Simulation summary

DD-PBE0 on HSE06 geometries run on 4H-silicon carbide, O_i-Ti_Si, 4H polytype, charge +1, spin 1/2, on the quasi-cubic site of Si, about Cs symmetry, nucleus: C with 3 Si at 1.86 to 1.89 Å and 1 Ti at 2.01 Å, 3.03 Å from the atom with the most spin finished: isotropic ¹³C hyperfine coupling constant = 2.16 MHz, ¹³C anisotropic hyperfine parameter b (A∥ = a + 2b) = 4.43 MHz, Voronoi spin population of the atom = 0.033 electrons
DD-PBE0 on HSE06 geometries run on C (Fd-3m), O on C's site next to S on C's site, charge +1, spin 1/2, about Cs symmetry, nucleus: C with 3 C at 1.48 to 1.50 Å, with the most spin finished: isotropic ¹³C hyperfine coupling constant = 163 MHz, ¹³C anisotropic hyperfine parameter b (A∥ = a + 2b) = 75.8 MHz, Voronoi spin population of the atom = 0.645 electrons